First-principles data

clean CoSi2(111) surface with Si–Co–Si trilayer termination, surface Co atom (bonded to 7 Si, and to C of the adsorbate; 0.2 Å below the adsorbate-free surface's top heavy atom) beside intact adsorbed Mo(CO)6, coverage 0.91 per nm² | r2SCAN ΔSCF on r2SCAN+rVV10 geometries (remark: its lab check passed, but had no case like this; at best metastable, as a reacted form is lower) | XPS chemical shift of Co 2p3/2 from the substrate component 0.44 eV | initial-state term of ΔE_B(Co 2p3/2) relative to the substrate line 0.56 eV | screening component of the substrate-referenced cobalt 2p3/2 binding-energy shift -0.12 eV
adsorbate-free Co (0001) facet, surface Co atom (bonded to 9 Co, and to Si of the adsorbate; level with the adsorbate-free surface's top heavy atom; one of 3 alike) beside reacted SiH2I2 (split into SiH (on Co), H (on Co) and 2 × I (on Co)), coverage 1.19 per nm² | PBEsol ΔSCF on r2SCAN+rVV10 geometries (remark: its lab check passed, but had no case like this; other products may be lower; about the mean of a spin-split line) | XPS chemical shift of Co 2p3/2 from the substrate component -0.15 eV